Calculated properties

PBE+D3 gives monoclinic Na₂CuF₄ (P2₁/c, No. 14) (+1.5% biaxial strain parallel to (100)) (remark: doubtful) an electron band mass of 4.52 m_e.